VN (space group Fm-3m) was studied in GGA-PBEsol, where its density of states N(E) averaged over approximately E_F ± 0.2 eV equals 0.795 states/eV per atom and its Fermi velocity averaged over the Fermi surface equals 4.557 10⁵ m/s.

Within r²SCAN, MoReS4 (space group Pm, no. 6) (under uniaxial strain of -1% in the [100] direction) is found to have a density of states N(E) averaged over approximately E_F ± 0.2 eV of 0.494 states/eV per atom.

Within GGA-PBE, orthorhombic nickel monosilicide (space group Pnma, no. 62) ((001)-plane biaxial strain: +2%, cell clamped out of plane) is found to have a density of states N(E) averaged over approximately E_F ± 0.2 eV of 0.267 states/eV per atom, an elastic strain energy of 11.78 meV per atom and a mean in-plane stress σ_∥ (positive = tensile) of 7.306 GPa.

SiSn (space group Cm, no. 8) was studied in GGA-PBEsol (remark: doubtful), where its density of states N(E) averaged over approximately E_F ± 0.2 eV equals 0.073 states/eV per atom.

tungsten triselenide (space group P4/nmm, no. 129) was studied in r²SCAN (remark: doubtful), where its density of states N(E) averaged over approximately E_F ± 0.2 eV equals 0.288 states/eV per atom.

Within r²SCAN+rVV10, ZrTiSiGe (space group Pm, no. 6) (3 GPa) is found to have a density of states N(E) averaged over approximately E_F ± 0.2 eV of 0.239 states/eV per atom.

ZrNi4In (space group F-43m, no. 216) was studied in AM05, where its density of states N(E) averaged over approximately E_F ± 0.2 eV equals 0.859 states/eV per atom.

Within revPBE, Ag6AlBi (space group Pmm2, no. 25) (under uniaxial strain of -0.75% in the [010] direction) is found to have a density of states N(E) averaged over approximately E_F ± 0.2 eV of 0.282 states/eV per atom.

Within DFT-LDA, CaFeH3 (space group Pm-3m, no. 221) (remark: doubtful) is found to have a density of states N(E) averaged over approximately E_F ± 0.2 eV of 0.333 states/eV per atom and a degree of spin polarisation around E_F of -24.60 %.

Li2AuIn (space group F-43m, no. 216) was studied in GGA-PBEsol, where its density of states N(E) averaged over approximately E_F ± 0.2 eV equals 0.302 states/eV per atom, its Fermi velocity averaged over the Fermi surface equals 10.64 10⁵ m/s, its polarization-averaged intraband plasma energy equals 7.483 eV and its product of resistivity and electron mean free path, averaged over directions equals 9.680 10⁻¹⁶ Ω m².

Within r²SCAN, Pb2TiNbO6 (space group P4/mmm, no. 123) is found to have a density of states N(E) averaged over approximately E_F ± 0.2 eV of 0.267 states/eV per atom.

Within GGA-PBE, Pt2GeSi2 (space group I4/mmm, no. 139) is found to have a density of states N(E) averaged over approximately E_F ± 0.2 eV of 0.248 states/eV per atom.